LaSrAsSe in C2 | r2SCAN | V/N 31 Å³ per atom
intermetallic CrAl$_{3}$ in I4/mmm | r2SCAN | DOS near E$_{F}$ (about ±0.4 eV) 0.293 states/eV per atom | largest atomic spin magnetic moment 2.876 Bohr magnetons | orbital part of the moment on the most strongly magnetic element -0.012 Bohr magnetons
Cs$_{2}$IrBr$_{5}$ (cesium iridium bromide) in P4/mmm | r2SCAN | ΔE$_{f}$ -1.3 eV/atom
intermetallic FePtPd$_{2}$ in P3m1 | SevenNet-l3i5 (machine-learned potential) | K$_{0}$ 182 GPa
YMnRuGe2 in I-4m2 | r2SCAN | theoretical electronic band gap 0.0 eV
La$_{2}$MgSiSe$_{6}$ in R-3 | GAM | average electron effective mass 0.46 m0
Ca3Ni7SiGe in R-3m, R-3m order with 100% unlike pairs | r2SCAN | DOS near E$_{F}$ (about ±0.4 eV) 0.548 states/eV per atom | total-energy difference E − E(ordered R3m) 0.064 meV atom⁻¹
Hf5Te4 in I4/m, +1.5% shear strain between [001] and [100] | PBEsol | DOS near E$_{F}$ (about ±0.2 eV) 0.528 states/eV per atom | E$_{strain}$ 0.980 meV atom⁻¹ | τ$_{shear}$ 0.896 GPa